Computed values

According to DFT (r2SCAN), Ti2CdN in P63/mmc (spin-orbit: if heavy) has a phonon-limited resistivity at 300 K along the most conductive direction (r2SCAN, with any spin-orbit correction) of 19.82 μΩ·cm, a resistivity anisotropy ρ_max/ρ_min (r2SCAN, with any spin-orbit correction) of 1.47, a ρph(77 K) from Ziman's formula (r2SCAN, with any SOC correction) of 2.22 μΩ·cm, a temperature coefficient of the phonon-limited resistivity at 300 K (r2SCAN, with any spin-orbit correction) of 0.417 % per K, a τ_Drude (300 K, r2SCAN, SOC-corrected where applicable) of 15.2 fs and a ħω_p (r²SCAN) of 3.81 eV.
According to DFT (r2SCAN), hexagonal Sc2B2Se in P-6m2 (spin-orbit: if heavy) has a phonon-limited resistivity at 300 K along the most conductive direction (r2SCAN, with any spin-orbit correction) of 15.92 μΩ·cm, a resistivity anisotropy ρ_max/ρ_min (r2SCAN, with any spin-orbit correction) of 2.13, a phonon-limited electrical resistivity at 77 K from the Ziman formula of 0.97 μΩ·cm, a temperature coefficient of the phonon-limited resistivity at 300 K (r2SCAN, with any spin-orbit correction) of 0.482 % per K, a τ_Drude (300 K, r2SCAN, SOC-corrected where applicable) of 13.9 fs and a ħω_p (r2SCAN, incl. any SOC correction) of 4.27 eV.
At the DFT (r2SCAN) level, hexagonal ScZrN in P-6m2 shows a phonon-limited resistivity at 300 K along the most conductive direction (r2SCAN, with any spin-orbit correction) of 36.27 μΩ·cm.
At the DFT (r2SCAN) level, Ti3Nb2N4 in P-3m1 (spin-orbit: if heavy) shows a phonon-limited resistivity at 300 K along the most conductive direction (r2SCAN, with any spin-orbit correction) of 30.23 μΩ·cm, a resistivity anisotropy ρ_max/ρ_min (r2SCAN, with any spin-orbit correction) of 1.16, a phonon-limited electrical resistivity at 77 K from the Ziman formula of 2.80 μΩ·cm, a temperature coefficient of the phonon-limited resistivity at 300 K (r2SCAN, with any spin-orbit correction) of 0.423 % per K, a τ_Drude (300 K, r2SCAN, SOC-corrected where applicable) of 6.0 fs and a ħω_p (r2SCAN, incl. any SOC correction) of 5.09 eV.